PBE+D4 run on Bi2Te3 (space group R-3m), neutral Bi-on-Te antisite (6-fold site), 35-atom cell, Te-rich (remark: doubtful: it includes the strain energy of another functional's geometry) finished: formation energy = 1.83 eV
DFT (PBE) run on Mg₃ZnO₄ (space group Cmmm, No. 65), Al_Zn center, site fraction 1/4 finished: lattice constant a = 6.046 Å, lattice constant b = 8.581 Å, lattice constant c = 3.031 Å, mean distance from the doped site to its 6 nearest neighbours = 2.003 Å, change in volume per atom = 0.982 %
DFT-LDA run on ScTaO₄ (space group C2/m, No. 12) (remark: doubtful: it includes the strain energy of another functional's geometry) finished: formation energy = -3.53 eV per atom
HSE06@PBE run on GaBN₂(11-20) surface (space group P3m1, No. 156), film 8.6 angstroms in thickness finished: theoretical band gap = 3.31 eV